Simulation summary

tetragonal F6 K2 Na1 Ni1 (space group I4/mmm) by r²SCAN+U → in-plane electron effective mass m*_ab 3.1 m0